DFT results

crystal & symmetry & system & method & remark & ΔEf [eV] \\
\hline
hexagonal Y3SiF5 & P-62m, No. 189 & neutral V_Y defect, 27-atom cell, chemical potentials of the pure elements & PBE & doubtful: it includes the strain energy of another functional's geometry & 2.03 \\
trigonal WMo3STe7 & P3m1, No. 156 & neutral V_Mo defect (site 3 of 3), 36-atom cell, chemical potentials of the pure elements & SevenNet-l3i5 (machine-learned potential) & doubtful: it includes the strain energy of another functional's geometry & 1.82 \\
BaPd2SbBi & Pmm2 & neutral Bi interstitial, 30-atom cell, from the pure elements & PET-OMat-S (machine-learned potential) & - & 2.02 \\
cubic MgAl2 & Fd-3m, No. 227 & neutral V_Al defect, 48-site supercell, μ_Mg at the Mg-rich limit & MACE-MPA-0 (machine-learned potential) & - & 0.40 \\
orthorhombic Al4P3As & Amm2, No. 38 & neutral V_P defect (site 1 of 2), 32-atom cell, chemical potentials of the pure elements & r²SCAN+D4 & doubtful: it includes the strain energy of another functional's geometry & 4.75 \\
WMo3S5Se3 & Cm & neutral S vacancy (site 2 of 5), 24-atom cell, from the pure elements & MACE-MPA-0 (machine-learned potential) & doubtful: it includes the strain energy of another functional's geometry & 2.43 \\
rhombohedral SnSiGe2 & R3m, No. 160 & neutral Ge_i defect, 28-atom cell, chemical potentials of the pure elements & PBEsol & - & 2.20 \\
rhombohedral InGaTe2 & R-3m, No. 166 & neutral Ga_Te defect, 28-atom cell, chemical potentials of the pure elements & PET-MAD-S 1.6 (machine-learned potential) & - & 0.83 \\
monoclinic Hg2Al3InSe8 & C2, No. 5 & neutral V_Se defect (site 1 of 4), 28-atom cell, chemical potentials of the pure elements & PET-OMAD-S (machine-learned potential) & - & 2.21 \\
L12 Pd3Sn & Pm-3m, No. 221 & neutral V_Sn defect, 32-site supercell, μ_Sn at the Sn-rich limit & PBE & - & 3.42 \\
Ta3CN2 & P-6m2 & neutral C vacancy, 24-atom cell, from the pure elements & revPBE & doubtful: it includes the strain energy of another functional's geometry & 2.12 \\
filled skutterudite LaFe4P12 & - & neutral V_P defect, 34-atom cell, chemical potentials of the pure elements & PBE & - & 2.93 \\
trigonal Hf3Zr2S10 & P-3m1, No. 164 & neutral V_Hf defect (site 2 of 2), 45-atom cell, chemical potentials of the pure elements & PBE+D3(BJ) & - & 7.33 \\
monoclinic GaAlO3 & Cm, No. 8 & neutral Ga_Al defect (6-fold site), 30-atom cell, chemical potentials of the pure elements & MACE-MPA-0 (machine-learned potential) & - & 2.88 \\
MgGeN2 & P3m1 & neutral Ge-on-Mg antisite, 36-atom cell, from the pure elements & PBE & doubtful: it includes the strain energy of another functional's geometry & 2.39 \\
trigonal WMoSe2Te2 & P3m1, No. 156 & neutral Te_W defect, 24-atom cell, chemical potentials of the pure elements & PET-OMat-S (machine-learned potential) & doubtful: it includes the strain energy of another functional's geometry & 3.71 \\
hexagonal MgSnN2 & P-6m2, No. 187 & neutral V_Sn defect, 32-atom cell, chemical potentials of the pure elements & LDA & doubtful: it includes the strain energy of another functional's geometry & 6.82 \\
CoNi3Pd4 & R-3m & neutral Pd-on-Co antisite, 32-atom cell, from the pure elements & PBEsol & - & -0.32 \\
trigonal GeSi3C3Sn & P3m1, No. 156 & neutral V_Ge defect, 32-atom cell, chemical potentials of the pure elements & PBE & doubtful: it includes the strain energy of another functional's geometry & -2.17 \\
W3MoSe4Te4 & P3m1 & neutral Se vacancy (site 1 of 4), 36-atom cell, from the pure elements & rev-vdW-DF2 & - & 3.35 \\
MgZnGa4O8 & F-43m & neutral O vacancy (next to 3 Ga and 1 Zn), 28-atom cell, from the pure elements & MACE-MPA-0 (machine-learned potential) & - & 5.31 \\
hexagonal NaBeSb & P63/mmc, No. 194 & neutral V_Sb defect, 24-atom supercell at -1.6% equibiaxial strain parallel to (0001), pure elements as reservoirs & PBEsol & - & 3.87 \\
hexagonal WP & P-6m2, No. 187 & neutral W_i defect, 36-site supercell, μ_W at the W-rich limit & MACE-MPA-0 (machine-learned potential) & - & 6.05 \\
Si-I & - & neutral H_i defect, 32-atom cell, chemical potentials of the pure elements & PBEsol & - & 1.41 \\
orthorhombic GaAlPAs & Pmm2, No. 25 & neutral As_Al defect (site 3 of 3), 24-atom cell, chemical potentials of the pure elements & vdW-DF-cx & doubtful: it includes the strain energy of another functional's geometry & 2.71 \\
GeSi9 & P1 & neutral Si vacancy (site 5 of 9), 30-atom cell, Ge-rich & optB88-vdW & doubtful: it includes the strain energy of another functional's geometry & 3.16 \\
orthorhombic LiGe2N3 & Cmc21, No. 36 & neutral Li_i defect, 36-atom cell, chemical potentials of the pure elements & r²SCAN+D3(BJ) & doubtful: it includes the strain energy of another functional's geometry & 2.19 \\
monoclinic Ge4Si3 & Cm, No. 8 & neutral V_Si defect (site 5 of 6), 42-site supercell, μ_Ge at the Ge-rich limit & PBEsol & - & 2.49 \\
rhombohedral AgGaSn2O6 & R3, No. 146 & neutral Ga_Ag defect, 40-atom cell, chemical potentials of the pure elements & SevenNet-l3i5 (machine-learned potential) & - & -1.56 \\
rhombohedral Ti2CN & R-3m, No. 166 & neutral N_C defect, 28-atom cell, chemical potentials of the pure elements & PBE & doubtful: it includes the strain energy of another functional's geometry & -1.74 \\
β-Si3N4 & - & neutral N_i defect, 28-site supercell, μ_Si at the Si-rich limit & MACE-MPA-0 (machine-learned potential) & - & 6.92 \\
trigonal InAlPSb & P3m1, No. 156 & neutral V_Sb defect, 36-atom cell, chemical potentials of the pure elements & PBEsol & doubtful & 2.75 \\